* rhombohedral Hg$_{4}$ZnSeTe$_{4}$ in No. 160, ε_[0001] = +1%, uniaxial: DFT-PBEsol energy relative to the unstrained cell 0.583 meV/atom, uniaxial stress, positive in tension 0.591 GPa
* trigonal Y$_{9}$In$_{3}$O$_{2}$ in No. 164, [11$\bar{2}$0], [1$\bar{1}$00] shear strain component = +1.8%: MACE-MPA-0 (machine-learned potential) energy relative to the unstrained cell 0.950 meV/atom, shear stress 0.692 GPa
* LiNO3 in #167, +1% strain applied along the [1-100] axis: SevenNet-0+D3(BJ) (machine-learned potential) energy relative to the unstrained cell 0.267 meV/atom, uniaxial stress, positive in tension 0.886 GPa
* tetragonal CaInAlSe$_{4}$ in No. 82, (100) plane strained biaxially by -1%: OFR2 energy relative to the unstrained cell 1.066 meV/atom, mean in-plane stress, positive in tension -0.508 GPa
* tetragonal RbKH$_{2}$I$_{4}$ in No. 97, ε_[100] = -1.5%, uniaxial: DFT-r2SCAN energy relative to the unstrained cell 0.444 meV/atom, uniaxial stress, positive in tension -0.242 GPa
* B20-type manganese monogermanide, (111) plane strained biaxially by -2%: DFT-r2SCAN (remark: doubtful) energy relative to the unstrained cell 7.127 meV/atom, mean in-plane stress, positive in tension -4.228 GPa
* N-Nb2O5 in C2/m, +1.5% biaxial strain in the (100) plane: PET-OMAD-S (machine-learned potential) energy relative to the unstrained cell 4.716 meV/atom, mean in-plane stress, positive in tension 3.559 GPa
* tetragonal SiSn in No. 82, (001) plane strained biaxially by -1.6%: SevenNet-l3i5 (machine-learned potential) energy relative to the unstrained cell 3.462 meV/atom, mean in-plane stress, positive in tension -1.274 GPa
* tetragonal MgAu$_{5}$Ag$_{2}$ in No. 139, (100) plane strained biaxially by -0.75%: EAM (force field) energy relative to the unstrained cell 0.426 meV/atom, mean in-plane stress, positive in tension -0.559 GPa
* RuCu3Al5 in I-4m2, +2.4% uniaxial strain along [100], other dimensions held: PET-OMat-S (machine-learned potential) energy relative to the unstrained cell 3.842 meV/atom, uniaxial stress, positive in tension 3.208 GPa
* orthorhombic WRuIr$_{2}$O$_{8}$ in No. 35, ε_[100] = +3%, uniaxial: PET-MAD-S 1.6 (machine-learned potential) energy relative to the unstrained cell 11.58 meV/atom, uniaxial stress, positive in tension 10.74 GPa
* orthorhombic SrAg$_{2}$GeS$_{4}$ in No. 31, (100) plane strained biaxially by -1.5%: PET-OMat-S+D3(BJ) (machine-learned potential) (remark: doubtful: it relaxed to a cell whose proportions differ from the given one's by over 8%) energy relative to the unstrained cell 1.321 meV/atom, mean in-plane stress, positive in tension -0.623 GPa
* tetragonal SrCu$_{4}$Sn$_{2}$ in No. 140, (001) plane strained biaxially by +1.2%: DFT-r2SCAN (remark: doubtful) energy relative to the unstrained cell 2.317 meV/atom
* CuGaSnSe4 in I-4, -2% biaxial strain in the (001) plane: DFT-PBEsol energy relative to the unstrained cell 3.836 meV/atom, mean in-plane stress, positive in tension -1.250 GPa
* rhombohedral Ga$_{5}$Al$_{2}$P$_{4}$Sb$_{3}$ in No. 160, (10$\bar{1}$0) plane strained biaxially by +2.4%: DFT-r2SCAN energy relative to the unstrained cell 11.56 meV/atom, mean in-plane stress, positive in tension 3.239 GPa
* rhombohedral Au$_{5}$Sn in No. 155, [0001], [1$\bar{1}$00] shear strain component = +3%: DFT-r2SCAN (remark: doubtful) energy relative to the unstrained cell 1.476 meV/atom
* LaLuV2O8 in I-4m2, -0.8% biaxial strain in the (100) plane: DFT-PBEsol energy relative to the unstrained cell 1.956 meV/atom, mean in-plane stress, positive in tension -2.599 GPa
* Hf2W2N3 in Imm2, -1% biaxial strain in the (010) plane: MACE-MPA-0 (machine-learned potential) energy relative to the unstrained cell 3.894 meV/atom, mean in-plane stress, positive in tension -5.272 GPa
* Ta3Ni4 in I4/mmm, +1% uniaxial strain along [100]: EAM (force field) energy relative to the unstrained cell -0.228 meV/atom, uniaxial stress, positive in tension -0.539 GPa
* Cu2CdSiTe4 in Ama2, +6.75% shear strain between [100] and [010]: PET-OMat-S (machine-learned potential) energy relative to the unstrained cell 5.610 meV/atom, shear stress 0.907 GPa
* monoclinic Mo$_{2}$As$_{3}$ in No. 12, ε_[001] = +1%, uniaxial: CHGNet 0.3.0 (machine-learned potential) energy relative to the unstrained cell 0.362 meV/atom, uniaxial stress, positive in tension 0.645 GPa
* tetragonal Pb$_{5}$S$_{2}$SeTe$_{2}$ in No. 107, (110) plane strained biaxially by +2%: MACE-MPA-0 (machine-learned potential) energy relative to the unstrained cell 5.351 meV/atom, mean in-plane stress, positive in tension 1.279 GPa
* tetragonal Co$_{2}$B (dicobalt boride) in No. 140, (001) plane strained biaxially by +1.2%: DFT-PBEsol energy relative to the unstrained cell 3.796 meV/atom, mean in-plane stress, positive in tension 5.604 GPa
* Nb$_{2}$S$_{3}$Te, ultrathin sheet, -0.8% uniaxial strain along the shortest lattice vector: PET-OMat-S (machine-learned potential) energy relative to the unstrained cell 0.335 meV/atom, uniaxial stress, positive in tension -0.389 N/m